First-principles data

* beta-Si3N4 [P63/m, hexagonal], germanium-for-silicon substitution complexed with a vacant nitrogen site, N site in a shell of 3 Si, mean radius 1.74 Å, charge states -2 and -3 with net moments of 1 μB and 0 μB respectively, the -2 state being metastable: r²SCAN (remark: it has rearranged away from the named sites; from an extrapolated curve; such barriers missed their lab check, and real ones can be far lower) classical capture barrier from the configuration-coordinate curves (hole capture at charge -3) 1.78 eV
* InGaZnO4 [P2/m], P on O's site, with its cations ordered, on the O site with 3 In + 1 Zn neighbours at a mean 2.12 Å, net spin 1 μB at charge +4 and 0 μB at charge +3: HSE06 (remark: it has rearranged away from the named sites; one charge is never the lowest (negative U); an unsure charge correction; one vibration describes it poorly; from an extrapolated curve; such barriers missed their lab check, and real ones can be far lower) classical capture barrier from the configuration-coordinate curves (electron capture at charge +4) 0.01 eV, Marcus capture barrier (electron capture at charge +4) 0.00 eV, Marcus capture barrier (hole capture at charge +3) 0.12 eV
* Si-I, iron in an interstitial position complexed with hydrogen in an interstitial position, total spin moment of 3 μB in the +2 charge state and 2 μB in the +1 charge state, with a metastable structure in the +2 charge state: HISS (remark: a real capture probably passes through an excited state; from an extrapolated curve; such barriers missed their lab check, and real ones can be far lower) classical capture barrier from the configuration-coordinate curves (hole capture at charge +1) 0.01 eV
* wurtzite GaN [P63mc, hexagonal], nitrogen on the gallium site, total magnetization (μB): 1 for q = +1, 0 for q = 0: HSE06 (remark: such barriers missed their lab check, and real ones can be far lower) classical capture barrier from the configuration-coordinate curves (electron capture at charge +1) 0.37 eV, Marcus capture barrier (electron capture at charge +1) 0.21 eV, Marcus capture barrier (hole capture at charge 0) 0.58 eV